lithium indium bromide (LiInBr4) (Cmmm) by SevenNet-0+D3(BJ) (machine-learned potential) -> bulk modulus 21 GPa
TiPBr (P-6m2), +1.5% biaxial strain in the (0001) plane by rVV10 (remark: without LO-TO splitting) -> maximum zone-center phonon frequency (no LO-TO splitting) 412 cm-1
CuAl2-type dichromium boride by r²SCAN -> calculated E_g 0.00 eV [observed: band gap = 0 eV (tetragonal, metallic, no gap)]
intermetallic Fe14CoNi (Cmmm) by GGA-PBE -> DOS within ~0.4 eV of E_F 0.855 states/eV per atom, spin polarization around the Fermi energy -7.57 %, maximum site-projected spin moment 2.538 μ_B
SbB5N6 (R32), on the lattice of AlB5N6 by GFN1-xTB (tight binding) -> DOS within ~0.4 eV of E_F 0.426 states/eV per atom
3C-silicon carbide, -3% equibiaxial strain in (111) by PBE+D3 -> calculated E_g 1.13 eV [observed: unstrained SiC (3C, F-43m): band gap = 2.2 eV (bulk)]
2H-tungsten disulphide, under uniaxial strain of -2.25% in the [11-20] direction by SevenNet-l3i5+D3(BJ) (machine-learned potential) -> min. optical phonon freq. at Γ (imag. as negative) 19.59 cm-1
Al4TeSe2S (P3m1) by PET-OMat-S+D3(BJ) (machine-learned potential) -> min. optical phonon freq. at Γ (imag. as negative) 12.82 cm-1
sodium lithium iron selenide (Na3LiFe4Se8) (P1) by r²SCAN -> net magnetization 0.00 Bohr magnetons per atom
magnesium cadmium telluride (Mg3CdTe4) (P-43m), [001], [110] shear strain component = +2.25% by GGA-PBE -> mean NN distance 2.817 Å, shortest Cd–neighbor distance in the first coordination shell 2.862 Å, d_max from Cd to its first coordination shell 2.875 Å
copper gallium germanide (Cu6GaGe) (Pmm2), at the lattice parameters of Cu6GaSn by GGA-PBEsol -> mean NN distance 2.610 Å, average of the 12 shortest interatomic distances from the Ge site 2.639 Å
Cd6S2Se3Te (P3m1) by WC (remark: doubtful: it includes the strain energy of another functional's geometry) -> ΔE_f -0.53 eV atom⁻¹
Zr3GeO8 (Amm2), at the lattice parameters of Zr3HfO8 by HSE06@PBE -> calculated direct band gap 3.760 eV
Ge5S4Se6 (P-3m1) by LDA -> volume 20.3 Å³ per atom
Ga5N2P2As (I-4m2) by GGA-PBEsol -> D_calc 5.117 g/cm³, mean NN distance 2.165 Å, a 3.624 Å, unit-cell edge length c 25.37 Å, first-shell ⟨d⟩ at the Ga site 2.183 Å
NdCo3Sn6 (Pmmn) by GGA-PBE -> a 4.244 Å, lattice parameter b 7.806 Å, unit-cell edge length c 12.34 Å